Calculated properties

AlCo3Pd3Fe in P-4m2, #115 by PBEsol -> formation energy from the elements -0.15 eV atom⁻¹
Sn2Cs2Cl3I3 in P-4m2, #115 by LDA (remark: doubtful: it includes the strain energy of another functional's geometry) -> formation energy from the elements -1.33 eV atom⁻¹